Computed values

With DFT-r2SCAN, we obtain for TiHgCu₂SSe₃ [Cm] an avg. NN distance at the Ti site (4 neighbors) of 2.389 angstrom.